Calculated properties

| Compound | Space group | Case | Method | Result |
|---|---|---|---|---|
| Hg3Zn2Te5(010) surface | Imm2, No. 44 | thickness t = 11.2 Å | GGA-PBEsol | specific surface energy 0.2 J/m² |
| Hf2MoPtSi2 | Pmc21, No. 26 | substitutional Ge on the Si site (GeSi) (site 1 of 2), site fraction 1/8 | HSE | ΔE_sub 0.3 eV |
| MgCdZr6 | Cmmm | - | r²SCAN | crystallographic density D_x 6.362 g cm⁻³; nearest-neighbor distance averaged over all atoms 3.112 Å; cell parameter a 6.243 Å; unit-cell edge length b 9.172 Å; lattice constant c 6.237 Å; average distance d_avg from Mg to the 12 nearest atoms 3.163 Å |
| FrBe2BO3F2 | R32, No. 155 | neutral Fr monovacancy (VFr), relative to the pure elements, supercell of 36 atoms | r²SCAN | E_form 6.6 eV |
| YAgSSe | R-3m | (10-11) surface, 11.2 Å film | r²SCAN | electron affinity (EA) 3.7 eV |
| HfTeSe4 | - | Br substituting for Se (next to 2 Hf and 1 Te) in a sheet, 1 in 24 | PET-OMAD-S (machine-learned potential) | ΔE_sub -0.6 eV |
| Pd6NiSn | P4/mmm | - | SOGGA | volume 14 Å³ per atom |
| FrInO2 | I-42d, No. 122 | - | r²SCAN | volume 22 Å³ per atom |
| UBi2O6(10-11) surface | P-3m1, No. 164 | thickness t = 9.5 Å | r²SCAN | electron affinity (EA) 4.5 eV |
| HfNbMo2N4 | P3m1, No. 156 | substitutional Ta on the Nb site (TaNb), site fraction 1/4 | GGA-PBEsol | DOS within ~0.4 eV of E_F 0.479 states/eV per atom |
| Ga2Al3SbP4 | Cm | - | PBEsol+D3(BJ) | calculated band gap 0.7 eV |
| Ca5Ge3 | I4/mcm | Si substituting for Ge (8-fold site), 1 in 12 | HSEsol | DOS within ~0.4 eV of E_F 0.396 states/eV per atom |
| InAl4P4As | R3m, No. 160 | neutral In antisite on the Al site (InAl) (site 2 of 4), 40 atoms/cell | HSE | calculated largest energy gap near the Fermi level 1.935 eV; calculated gap between the highest occupied and lowest unoccupied levels 1.935 eV |
| YFe2CoC | P4/mmm, No. 123 | - | PBEsol+DMFT | maximum dynamically screened moment of a d shell in the paramagnetic state 0.719 μB; maximum short-time (τ = 0) d-shell moment 1.838 μB; mass enhancement m*/m 1.996 |
| Sr2UCoO6 | Fm-3m | - | PBEsol+U | largest single-site spin moment (m_max) 2.365 μB |
| In4Al4As5PSb2 | P1, No. 1 | - | HSE | crystallographic density D_x 4.747 g cm⁻³; nearest-neighbor distance averaged over all atoms 2.515 Å; cell parameter a 7.287 Å; unit-cell edge length b 8.433 Å; lattice constant c 8.469 Å; average distance d_avg from P to the 4 nearest atoms 2.502 Å |